Simulation summary

An H on metal at an O vacancy holding two H (charge 0) in a-InZnO (In:Zn = 1:5) was studied in LAK on r²SCAN geometries (remark: such values missed their lab check, which had only other elements; a learned potential made the glass), where its ²H quadrupole coupling e²qQ/h (C_Q), average magnitude over 12 sites equals 0.062 MHz, its minimum magnitude of the ²H quadrupolar coupling constant C_Q over 12 sites equals 0.042 MHz, its ²H C_Q magnitude (max. of 12 sites) equals 0.092 MHz, its SD (1σ) of abs(C_Q) for ²H over 12 sites equals 0.016 MHz, its mean magnitude of the nuclear quadrupole coupling constant C_Q of ²H over the 4 sites bonded to 1 In and 1 Zn equals 0.061 MHz and its mean ²H abs(C_Q), 4 sites bonded to 2 Zn equals 0.062 MHz.
A Mg-for-Al substitution neighboring a Ge-for-Al substitution in AlN (aluminum nitride) (charge 0, atom: Mg with 4 N at 2.01 to 2.05 Å, part of the defect) was studied in PBEsol ΔSCF on r²SCAN geometries (remark: such values missed their lab check, which had only other elements; the frozen core may make Mg's shifts 10 to 20% too large), where its Mg 2p binding energy minus that of magnesium substituting for aluminum in charge state -1 equals 0.54 eV.
An O atom (neighbours Ga at 1.84 Å (which has 5 O), In at 2.09 Å (5 O), In at 2.17 Å (6 O)) in amorphous multicomponent oxide with In, Ga and Zn cations in a mole ratio of 4:1:1 (defect-free, quenched sample 6, 1 eV broadening, energy scale calibrated to ZnO's measured peak) was studied in LAK with a full core hole on r²SCAN geometries (remark: such values missed their lab check; a learned potential made the glass), where its E_onset (O K-edge, σ = 0.25 Mb) equals 531.76 eV, its O K-edge XAS intensity-weighted average energy (IWAE, 528–548 eV) equals 538.42 eV, its energy of the 1st of 2 peaks in the oxygen K-edge X-ray absorption spectrum equals 533.5 eV and its position of the 2nd of 2 oxygen K-edge absorption peaks equals 539.1 eV.
The reaction Se-Se + HBr → Se-Br + H-Se of one molecule with one Se-Se bond in amorphous GeSe2 (at one 2.35 Å bond picked as typical, with the attacked Se bonded to 1 Se and 1 Ge, and the leaving Se to 1 Se and 1 Ge at an angle of 91° to the bond) was studied in rev-vdW-DF2 on r²SCAN+rVV10 geometries (remark: barely checked against measurements; a learned potential made the glass; probably about 0.2 eV too low, to judge by coupled cluster on molecules; includes a lasting rearrangement of the glass), where its reaction barrier measured from the free molecule and the empty glass equals 0.70 eV.
An O atom (neighbours Ga at 1.83 Å (which has 4 O), Zn at 1.94 Å (4 O), Zn at 2.01 Å (4 O)) in amorphous Ga-Zn oxide (Ga:Zn = 1:2) (defect-free, quenched sample 6, 1 eV broadening, energy scale calibrated to ZnO's measured peak) was studied in LAK with a full core hole on r²SCAN geometries (remark: such values missed their lab check; a learned potential made the glass), where its E_onset (O K-edge, σ = 0.25 Mb) equals 531.86 eV, its O K-edge XAS intensity-weighted average energy (IWAE, 528–548 eV) equals 538.55 eV, its energy of the 1st of 4 peaks in the oxygen K-edge X-ray absorption spectrum equals 534.1 eV, its position of the 2nd of 4 oxygen K-edge absorption peaks equals 536.7 eV, its oxygen K-edge NEXAFS peak position (3rd peak out of 4) equals 540.7 eV and its O K-edge XANES peak energy (peak 4 of 4) equals 546.1 eV.
Within r²SCAN-D4/SMD//B3LYP-D4, the wet-etch reaction in which aqueous HF2⁻ breaks the Si-Si bond of silicon modeled as a SiH2(SiH3)-SiH3 cluster (2 further explicit waters, etchant at 1 mol/L, an alternative to the lowest path found, associative path) (remark: this method missed its lab check) is found to have a free energy of activation ΔG_act (25 °C, max. rise from reactants or any prior minimum) of 100.7 kJ/mol.
Within HSE06 on r²SCAN geometries, an In atom (bonded to 5 O; 3.63 Å from the defect) at an O vacancy holding two H (charge 0; as two H on metals; the missing O was bonded to 1 In and 2 Zn; nearest metals Zn at 1.9 Å, In at 2.1 Å, Zn at 2.1 Å, Zn at 2.8 Å and Zn at 3.0 Å) in amorphous multicomponent oxide with In, Ga and Zn cations in a mole ratio of 5:1:6 (remark: such values missed their lab check, which had only other elements; a learned potential made the glass; includes a lasting rearrangement of the glass) is found to have a C_Q (e²qQ/h) of ¹¹⁵In of 300 MHz.
Within harmonic transition-state theory on rev-vdW-DF2, the reaction SiCl3CH3* → SiCl2CH3* + Cl* on Co(0001) (remark: this method missed its lab check on barriers; further bonds break past the saddle) is found to have a log10(k_f/s⁻¹) at 200 °C of 6.6, a log10(k_f/s⁻¹) at 300 °C of 7.6, a log10(k_f/s⁻¹) at 400 °C of 8.4, a log10(k_rev/s⁻¹) at 300 °C, per site at unit coverages of -5.7 and a common logarithm of the reaction probability per molecule striking the surface from the gas at 300 °C of -4.5.
the aqueous cleavage of the In-P bond of In(OH)2(H2O)-PH2 (a cluster model of InP) by acid hydrolysis with H3O⁺ (1 further explicit water, etchant at 1 mol/L, hydrolysis) was studied in r²SCAN-D4/SMD//B3LYP-D4 (remark: this method missed its lab check; includes the metal's uptake of water; the metal may hold too few waters; with so few waters the separated reactants lie too high, so the etchant seems too reactive), where its Gibbs free energy of the reactant complex relative to the separated reactants at 25 °C equals -54.5 kJ/mol, its first-TS Gibbs energy measured from the separated reactants, 2 H transfers, 25 °C equals 36.6 kJ/mol, its Gibbs free energy of the intermediate (bond intact, no new ligand other than water on the metal) relative to the separated reactants at 25 °C equals -21.5 kJ/mol, its Gibbs free energy of TS2 (In–P bond cleavage) relative to the separated reactants at 25 °C equals 1.0 kJ/mol and its relative free energy of the product complex (PC) at 25 °C, with the sum of the isolated reactants set to zero equals -1.9 kJ/mol.
Within RPBE, cubic GaSb (gallium antimonide) (F-43m) (in shear on (111) along [-1-12], other stresses relaxed) (remark: the same calculation in r2SCAN missed its lab check) is found to have a theoretical shear strength at the first true-stress peak of 5.18 GPa.
Within rev-vdW-DF2//r²SCAN+rVV10, the reaction 1/2 Cl2(g) → Cl(surface) on initially clean Ta(110) after adsorption of 3.3 Cl atoms per nm² (0.92 nm² cell) (remark: r2SCAN+rVV10 missed its lab check) is found to have a mean ΔE_rxn from zero up to this coverage of -3.42 eV and an average reaction energy from 1.1 per nm² to this coverage of -3.45 eV.
a near-interface Ga vacancy, SiO2 on the polar faces of GaN (6.0 Å into the GaN from interface 1, the Ga face, (0001), of GaN against SiO2, at a site bonded to 4 N, Fermi level at the VBM of GaN, against α-Ga) was studied in r2SCAN (remark: one site in one model; not checked against measurements), where its ΔE_f, charge state 0 equals 7.38 eV and its ΔE_f, charge state -1 equals 8.33 eV.